{"compound": "BiSb3Te6", "space_group": "Cm, No. 8", "method": "HSE06 + SOC", "undoped Seebeck coefficient at 300 K in the density-of-states scattering model [uV/K]": -148, "undoped Seebeck coefficient at 600 K in the density-of-states scattering model [uV/K]": -93, "undoped Seebeck coefficient at 900 K in the density-of-states scattering model [uV/K]": -80}
{"compound": "KNaTe", "space_group": "Pnma, No. 62", "system": "conduction-band electrons", "method": "r²SCAN + SOC", "Seebeck coefficient α for a doping density of 1e+18/cm³ at 900 K [uV/K]": -456, "Seebeck coefficient α for a doping density of 1e+19/cm³ at 900 K [uV/K]": -263, "Seebeck coefficient α for a doping density of 1e+20/cm³ at 900 K [uV/K]": -102}
{"compound": "B2 calcia", "system": "conduction-band electrons", "method": "HSE06 + SOC", "maximum PF/τ at 300 K [×10¹⁰ W/(m K² s)]": 8.7, "maximum PF/τ at 600 K [×10¹⁰ W/(m K² s)]": 25, "maximum PF/τ at 900 K [×10¹⁰ W/(m K² s)]": 46}
{"compound": "Ca3GaNa3P4", "space_group": "P63mc, No. 186", "method": "r²SCAN", "mean on-site interatomic force constant (IFC) for Na [N/m]": 41, "mean on-site interatomic force constant (IFC) for Ca [N/m]": 70, "mean on-site interatomic force constant (IFC) for Ga [N/m]": 151, "mean on-site interatomic force constant (IFC) for P [N/m]": 102}